Simulation summary

compound; symmetry; case; expt.; functional; result
SiO2; P6_222; -1.5% [1-100] uniaxial strain; SiO2 (amorphous): electron mass = 0.5 m_e (film, tunnelling effective mass, thermally grown thin oxide, Fowler-Nordheim tunnelling); PBEsol; effective mass of electrons 0.52 mₑ
TiVO4; Cmmm; -3% uniaxial strain along [010]; -; RPBE; "density of states N(E) averaged over approximately E_F ± 0.2 eV 0.601 states/eV per atom; spin polarisation in the vicinity of the Fermi level 99.98 %; max. atomic spin moment m_s 0.963 Bohr magnetons"